Computed values

According to HSE, a-In-Ga-Zn-O (In:Ga:Zn = 10:1:1) containing an H_i defect (site-averaged value) (remark: a learned potential made the glass; not checked against measurements; some of its traps are shallow in r2SCAN, and may ionise in a larger cell) has an energy of a hydroxyl with two nearby trapped electrons relative to the hydride in charge state -1 of -0.37 eV.
At the HSE06 (relaxed in HSE06) level, a-In-Ga-Zn-O (In:Ga:Zn = 2:3:1) containing an H_i defect (site-averaged value) (remark: a learned potential made the glass; not checked against measurements; some of its traps are shallow in r2SCAN, and may ionise in a larger cell) shows an energy of a hydroxyl with two nearby trapped electrons relative to the hydride in charge state -1 of -0.35 eV.
At the HISS level, hydrogen interstitial defect in a-Ga-Zn-O, Ga/Zn = 1/2 (site-averaged value) (remark: a learned potential made the glass; not checked against measurements; some of its traps are shallow in r2SCAN, and may ionise in a larger cell) shows an energy of a hydroxyl with two nearby trapped electrons relative to the hydride in charge state -1 of 0.06 eV.